1. orthorhombic BiIr2NbS8 (No. 31), (001) plane strained biaxially by -1%: PBE+D3(BJ) volume 19.7 Å³ per atom
2. trigonal InGa2Al3N6 (No. 157): PBE formation energy -0.83 eV per atom
3. CaFeSn2O6 (Amm2), at 8 GPa: PBE lattice constant a 3.970 Å, lattice constant b 8.006 Å, lattice constant c 7.697 Å, density 5.829 g/cm³, mean distance to the nearest neighbour 2.086 Å, mean distance from the Fe site to its 8 nearest neighbours 2.518 Å
4. tetragonal KCuF2 (No. 123): PBE volume 15.8 Å³ per atom
5. monoclinic InGa3Al2P6 (No. 8): PBEsol calculated smallest direct gap 1.291 eV
6. Ca3MnReS7 (I4mm): revPBE (remark: doubtful: it includes the strain energy of another functional's geometry) formation energy -1.00 eV per atom
7. LaCoO2S (Pmm2): PBE magnetic moment 0.10 μB per atom
8. Ni2Ge (P63/mmc): PW91 density of states within about 0.2 eV of the Fermi level 0.609 states/eV per atom
9. cubic CuI (No. 225): PBE+D3(BJ) (remark: doubtful) density of states within about 0.2 eV of the Fermi level 0.268 states/eV per atom
10. rhombohedral Li3Fe3PdO8 (No. 166): r2SCAN volume 9.8 Å³ per atom
11. LiVF3 (R-3): PBEsol volume 10.1 Å³ per atom
12. GeAl (Cmmm): LDA calculated band gap 0.00 eV
13. orthorhombic Mo2CrN3 (No. 36), (001) plane strained biaxially by +1.2%: r2SCAN calculated band gap 0.00 eV
14. trigonal GaAl2As3 (No. 156): PBE0 calculated band gap 2.60 eV
15. Ba2ZrTiO6 (Pmm2), -3% biaxial strain in the (001) plane: PBE (remark: doubtful) hole mass (harmonic mean over directions) 1.316 m_e
16. GeSb2SeTe3, 2D sheet, uniaxial Δa/a_0 = +1%, with a the shortest lattice vector: PBEsol (remark: doubtful) electron affinity 5.31 eV
17. tetragonal PbTiO3, uniaxial strain ε = +1.2% along [001]: HSE06 calculated band gap 3.26 eV
18. trigonal YInAl2O6 (No. 164): PBEsol electron effective mass 0.40 electron masses
19. CuAu-I ordered InGaAs2: PET-MAD-S 1.6 (machine-learned potential) volume 25.6 Å³ per atom
20. CaCu5-type YCo5, (10-10) plane strained biaxially by -1.5%: PBE lattice constant c 3.886 Å, density 7.831 g/cm³, mean distance to the nearest neighbour 2.472 Å, shortest distance from Y to its first shell of neighbours 2.829 Å, longest distance from Y to its first shell of neighbours 3.149 Å, strain normal to the (10-10) plane 1.690 %; vs measured: unstrained YCo5 (CaCu5 type, P6/mmm): a = 4.935, c = 3.955 Å; unstrained YCo5 (P6/mmm): density = 7.6 g/cm³ (X-ray density)
21. rhombohedral TiNbO4 (No. 166), lattice parameters set to HfNbO4 values: SCAN calculated band gap 0.00 eV
22. orthorhombic Lu4PdGe8 (No. 25): LDA density of states within about 0.4 eV of the Fermi level 0.347 states/eV per atom
23. trigonal Cu4AlGa3O8 (No. 164), (0001) plane strained biaxially by -1.2%: PET-OMAD-S (machine-learned potential) energy relative to the unstrained cell 2.903 meV/atom, mean in-plane stress, positive in tension -3.699 GPa
24. cubic Fe (No. 225): r2SCAN+rVV10 (remark: doubtful) density of states within about 0.2 eV of the Fermi level 1.576 states/eV per atom, mean Fermi velocity 3.819 10⁵ m/s, shear modulus (Hill average) 188.3 GPa, Young's modulus (Hill average) 473.1 GPa, elastic constant C11 466.5 GPa, elastic constant C12 251.2 GPa; vs measured: Fe (Im-3m): Young's modulus = 206 GPa (293 K); Fe (α bcc, Im-3m): shear modulus = 82 GPa